Calculated properties

| crystal | space group | system | theory | remark | result |
|---|---|---|---|---|---|
| HfCu2Ni | Pmn21, no. 31 | - | HISS | doubtful: it includes the strain energy of another functional's geometry | HfNi3–HfCu3 mixing energy (Pmmn endmembers as reference) -7.366 meV per atom |
| ordered In0.75Ga0.125Al0.125N | Pm, no. 6 | neutral missing N atom (site 1 of 8), 32-atom supercell, elemental reference states | r²SCAN+D4 | doubtful: it includes the strain energy of another functional's geometry | formation enthalpy 2.65 eV |
| CsRb2CrF6 | Fm-3m, no. 225 | - | HSE06 | - | calculated band-gap energy 5.62 eV |
| Rh2Sn | Pnma, no. 62 | - | SCAN | - | calculated band-gap energy 0.00 eV |
| ordered Zr0.6Ti0.4N | C2/m, no. 12 | - | PBEsol | - | average DOS within approximately ±0.4 eV of the Fermi level 0.370 states/eV per atom |
| Cs2Mn3Te4 | Ibam | neutral Cs vacancy, 36-atom cell | HSE06 | not the ground state | total magnetic moment per cell 59 μB; maximum local spin moment 4.504 μB |
| Sc4RhPt2Zn | R-3m, no. 166 | - | PET-MAD-S 1.6 (machine-learned potential) | - | C44 40.24 GPa; Poisson's ratio (Voigt–Reuss–Hill average) 0.332; longitudinal sound speed in the polycrystalline material 4.584 km/s; shear sound speed (polycrystalline) 2.297 km/s; elastic Debye temperature θD 296.0 K |
| 2H-WTe2 | P63/mmc | Ni substituting for W, 1 in 8 | r²SCAN | doubtful: it includes the strain energy of another functional's geometry | energy of substitution 1.57 eV |
| ordered In1.5Al0.5NAs | Pm, no. 6 | neutral antisite As on the In sublattice (site 2 of 6), 32-atom supercell | GAM | - | average DOS within approximately ±0.4 eV of the Fermi level 0.090 states/eV per atom |
| Ti6AuGa5 | Immm, no. 71 | Sc-for-Ti substitution (next to 2 Au, 6 Ga and 4 Ti), on 1 of 18 sublattice sites | r²SCAN | - | lattice parameter a 3.982 Å; b 7.941 Å; length of lattice vector c 11.98 Å; mean dopant-site bond length (CN = 12) 2.858 Å; volumetric strain based on volume per atom 0.983 % |
| Cu10Zn8InSn | I4/mmm | - | r²SCAN | - | average DOS within approximately ±0.4 eV of the Fermi level 0.212 states/eV per atom |
| Tl2HgSiTe4 | I-42m, no. 121 | neutral missing Si atom, 32-atom supercell | r²SCAN | - | mean radial displacement of the defect's first coordination shell (positive outward) 0.588 Å; maximum host-atom displacement Δr_max 0.932 Å |